Computed values

formula  case  theory  remark  base-10 logarithm of the rate constant (s⁻¹) at 400 °C, with the start of the path as the reference state
β-phase Si₃N₄(0001) with surface group densities of 6.0 nm⁻² (NH₂) and 6.0 nm⁻² (NH)  reaction N-SiCl3* + NH2 → N-SiCl2(NH2)* + Cl (ligand's substitution by a radical; following N-H* + SiCl4 → N-SiCl3* + HCl; the grafted Si is bonded to one NH of the surface), 1.50 nm² cell  transition-state theory on rev-vdW-DF2//r²SCAN+rVV10  not checked against measurements; the products lie above the transition state  8.6